Calculated properties

Task: estimate the MS-B86bl result for Y₃LuCo₄ (Cm) (remark: doubtful: it includes the strain energy of another functional's geometry).
Answer: energy relative to the composition-weighted average of YCo and LuCo in their Cmcm forms 2.937 meV atom⁻¹